| Formula | Symmetry | System | Method | Remark | Result |
|---|---|---|---|---|---|
| HfC | Fm-3m | Ga on C's site, rich limits set by the pure elements or spontaneous vacancies, ignoring other compounds | RPBE on r²SCAN geometries | not checked against measurements | Ga impurity formation energy in the Hf-rich limit, referenced to bulk Ga 2.77 eV; Ga impurity formation energy in the C-rich limit, referenced to bulk Ga 3.89 eV |
| the second intermediate in the aqueous cleavage of the Si-N bond of Si(NH2)(OH)2-N(SiH3)2 (a cluster model of silicon nitride) by F⁻ with NH4⁺ | - | 3 further explicit waters, etchant at 1 mol/L, its parts already together, associative path; at this point: adduct | B3LYP-D4/C-PCM | - | Si–N(leaving group) distance 1.863 Å; length of the new Si-F bond 1.744 Å; angle between the newly bound group and the leaving group at the reaction center 89 degrees |
| Co(0001) (clean surface) | - | Cl atom (bonded to 3 Co of the surface) of the adsorbed product of the step BCl3 → BCl2* + Cl*, coverage 1.19 × 10¹⁴ cm⁻² | RPBE ΔSCF on r²SCAN+rVV10 geometries | not checked against measurements; the product may have lower forms | Cl 2p3/2 binding energy shift relative to Cl bonded to B in gas-phase BCl₃ (work function of the adsorbate-free surface added) -3.25 eV |
| alpha-cristobalite SiO₂ (101) surface carrying 4.9 × 10¹⁴ single silanols/cm² | - | band of the Si-O stretch of OH bonded to Ga and Si (one mode per cell) at the reacting site after the step O-H* + GaMe3 → O-GaMe2* + CH4, computational cell 1.6 nm² in area | rev-vdW-DF2 | the product may have lower forms | average length of the bonds undergoing the stretching vibration 1.674 Å |
| the reaction WH2Cp2(g) + 5 N2H4(g) → W(s) + 10 HCN(g) + 11 H2(g) | - | - | r²SCAN+rVV10//rev-vdW-DF2 | this method missed its lab check, putting depositions too far uphill | electronic contribution to the reaction energy 12.00 eV; thermodynamic driving force as ΔG of reaction at 200 °C, each gas at 1 bar -1.06 eV; thermodynamic driving force as ΔG of reaction at 300 °C, each gas at 1 bar -3.18 eV; thermodynamic driving force as ΔG of reaction at 400 °C, each gas at 1 bar -5.34 eV |
| antipolar Pbca HfO₂ (001) slab in vacuum (6 cation layers) | - | indexed on a 10.0 × 5.2 × 5.0 Å cell, bare, doped with 1 La for Hf and 1 interstitial H per 52 Å² cell, dopants in the middle layers | r²SCAN+rVV10 | not checked against measurements; includes a rearrangement of a face | energy of solution of hexagonal La₂O₃ with uptake of H₂O and formation of monoclinic HfO₂ 0.393 eV per La; magnitude of the doping-induced change in the vacuum-level step 0.96 eV |
| Ca-doped, O-deficient Pca2_1 HfO₂ with Ca on 3.12% of cation sites and O vacancies on 1.56% (charge-compensating) plus 1.56% (uncompensated) of the O sites | - | fully relaxed, single Hf₃₁CaO₆₂ SQS | HSE06 | not checked against measurements | Hill average of the bulk modulus, K_H 212 GPa; polycrystalline shear modulus in the Hill approximation 109 GPa |
| fluorite calcium fluoride | - | Fᵢ-O_F, lowest-energy structure taken separately for each charge | HSE06 | the supercell may bias an open shell's anisotropy; not checked against measurements | lowest principal value of the defect elastic dipole, q = -1, Fermi energy at the valence-band maximum (expansion positive) 5.0 eV; P_2 (principal elastic dipole components ordered P_1 ≤ P_2 ≤ P_3, positive = expansive), q = -1, E_F = E_VBM 6.2 eV; highest elastic dipole principal value for the defect with charge -1, Fermi level at the top of the valence band (expansion positive) 6.2 eV |